{"compound": "Ga2O3 in the amorphous phase", "system": "Ga atom (neighbours O at 1.80, 1.85, 1.88 and 1.93 Å; nearest metal Ga at 2.98 Å; 7.28 Å from the defect) at an O vacancy (charge +1; the missing O was bonded to 3 Ga; nearest metals Ga at 1.9 Å, Ga at 2.2 Å, Ga at 3.1 Å, Ga at 3.1 Å and Ga at 3.2 Å)", "method": "r2SCAN meta-GGA", "remark": "not checked against measurements; a learned potential made the glass; this method's Ga and In couplings were 30 to 70% too small in two measured radicals; the isotropic part lacks core polarization; this form is never the stable one in HSE06", "⁶⁹Ga isotropic HFC constant [MHz]": 249, "principal ⁶⁹Ga hyperfine coupling constant of smallest magnitude [MHz]": 239, "principal value of A(⁶⁹Ga) with the second-largest magnitude [MHz]": 240, "⁶⁹Ga hyperfine principal value (largest in magnitude) [MHz]": 267}
{"compound": "amorphous In-Ga oxide (In:Ga = 1:5)", "system": "O atom (bonded to 3 Ga; 3.04 Å from the defect) at an O vacancy (charge +2; the missing O was bonded to 3 Ga; nearest metals Ga at 1.9 Å, Ga at 1.9 Å, Ga at 2.0 Å, Ga at 3.5 Å and Ga at 3.6 Å)", "method": "HSE06 on r²SCAN geometries", "remark": "such values missed their lab check; a learned potential made the glass", "¹⁷O NMR quadrupolar coupling parameter C_Q [MHz]": 4.53}
{"compound": "amorphous 3:2:1 indium-gallium-zinc oxide", "system": "O atom (bonded to 1 In and 2 Ga at 1.88 to 2.21 Å), defect-free quenched configuration #6", "method": "r2SCAN meta-GGA", "remark": "such values missed their lab check; a learned potential made the glass", "¹⁷O NMR quadrupolar coupling parameter C_Q [MHz]": 5.19, "η_Q": 0.80}
{"compound": "(Li, Ga)-codoped w-ZnO with Li on 16.7% and Ga on 16.7% of cation sites", "system": "zero external stress, random alloy modelled by one Zn32Li8Ga8O48 SQS", "method": "r2SCAN meta-GGA", "remark": "the same calculation in HSE06 missed its lab check", "theoretical band-gap energy (counting any defect levels) [eV]": 1.08}
{"compound": "Sb_2 adsorbed on TMS-functionalized α-cristobalite SiO2(101) (2.4 O-TMS and 2.4 OH groups per nm²)", "system": "minimum-energy configuration found, non-reacted with the surface", "method": "HSE06+D3(BJ)//r²SCAN+rVV10", "remark": "the same calculation in r2SCAN+rVV10 missed its lab check; may include a change of the surface itself; an atom lies within the surface", "E_b/n relative to isolated gas-phase atoms (positive = bound) [eV]": 1.67}
{"compound": "amorphous ZrSiO4", "system": "one Ar atom, at one cell's lowest site, centred 2.8 Å from the nearest atom of the undisturbed glass, closest contact Ar to O 2.91 Å", "method": "r²SCAN+rVV10", "remark": "not checked against measurements; a learned potential made the glass", "dissolution energy (referenced to the free gas, negative if favorable) [eV]": -0.12, "E_sol(with ZPE) − E_sol(without ZPE) [eV]": 0.02}
{"compound": "hydroxylated alpha-Al2O3 (0001) carrying 15.3 × 10¹⁴ bridging OH/cm²", "system": "band of the Al-O stretch of OH bonded to two Al (one mode per cell) at the reacting site before the step O-HfCl3* + H2O → O-HfCl2(OH)* + HCl (earlier: HfCl4 binds at O-H and loses Cl as HCl), 1.4 nm² per periodic cell", "method": "rev-vdW-DF2", "remark": "such values missed their lab check in r2SCAN+rVV10; less sure, as it couples to atoms that were held", "vibrational frequency in the harmonic approximation [cm-1]": 681}
{"compound": "InGaZnO4 in the amorphous phase", "system": "Zn atom (neighbours O at 1.92, 1.95 and 2.16 Å; H at 1.58 Å; nearest metal Ga at 2.84 Å; 1.58 Å from the defect) at an O vacancy holding one H (charge -1; as H on metal; the missing O was bonded to 2 Ga and 1 Zn; nearest metals Ga at 1.5 Å, Ga at 1.5 Å, Zn at 2.0 Å, Zn at 3.8 Å and In at 3.8 Å)", "method": "r²SCAN ΔSCF", "remark": "not checked against measurements; a learned potential made the glass; metals trap two of the electrons, and in HSE06 such forms are almost never as stable as charge +1; without the cell's charged background, about 0.2 eV higher per unit of positive charge", "Zn 2p XPS binding energy shift vs. the mean over Zn atoms in the defect-free film [eV]": 0.10}
{"compound": "SiHCl3 adsorbed on Ni-terminated δ-Ni2Si(100) (axes b < a < c) precovered with 22.9 Ni per nm²", "system": "1.05 nm² cell", "method": "optB88-vdW//rev-vdW-DF2", "remark": "the same calculation in rev-vdW-DF2 missed its lab check on clean surfaces; an adsorbed state may be short-lived; it may split as it lands", "binding energy to the surface (negative if bound) [eV]": -1.03}
{"compound": "4H-silicon carbide", "system": "P replacing C adjacent to vanadium replacing Si, 4H polytype, charge +1, spin 1/2, on the quasi-cubic site of C and the quasi-cubic site of Si, about Cs symmetry, nucleus: V with 4 C at 1.89 to 2.40 Å, 1 P at 2.31 Å and 1 Si at 2.63 Å, part of the defect and with the most spin", "method": "DD-PBE0 on HSE06 geometries", "remark": "transition-metal guests' couplings missed their lab check; the orbital term is left out, and may be large", "A_iso(⁵¹V) [MHz]": -84.8, "axial anisotropy (A_∥ − A_iso)/2 of the ⁵¹V hyperfine tensor [MHz]": -84.0}
{"compound": "molybdenum disulphide", "space_group": "P63/mmc", "system": "2H, relaxed (pure) shear in the (0001)[2-1-10] system", "method": "r²SCAN+rVV10", "shear stress based on instantaneous area at a shear strain γ of 1.4% [GPa]": 0.21, "shear stress based on instantaneous area at a shear strain γ of 3.5% [GPa]": 0.49, "shear stress based on instantaneous area at a shear strain γ of 5.2% [GPa]": 0.62, "shear stress based on instantaneous area at a shear strain γ of 6.1% [GPa]": 0.65, "shear stress based on instantaneous area at a shear strain γ of 7% [GPa]": 0.65, "shear stress based on instantaneous area at a shear strain γ of 7.9% [GPa]": 0.64}
{"compound": "vanadium disilicide", "space_group": "P6222", "system": "free-standing [0001] NW (diameter 0.82 nm), 27 atoms per unit cell, composition V9Si18", "method": "r2SCAN meta-GGA", "remark": "not checked against measurements; magnetic here, unlike the bulk, perhaps spuriously", "formation energy per atom relative to the parent bulk crystal at 0 K [eV/atom]": 0.844, "excess energy normalized by the nominal surface area at 0 K [J m⁻²]": 2.23}